Ag₂CsF₇ (C2/c) by r²SCAN → theoretical density 4.51 g/cm^3, energy above the lowest-energy combination of other phases -5 meV/atom, cohesive energy E_c 2.89 eV/atom
AlOsU (Cmcm) by r²SCAN → theoretical density 14.34 g/cm^3, cohesive energy E_c 6.13 eV/atom, N(E_F) 0.999 per eV per atom
Sr3GeH2 (Cmcm) by r²SCANh → average volume per atom 25.4 A^3/atom
PdPtCuGa (I-4m2) by r²SCAN → bulk elastic modulus 195 GPa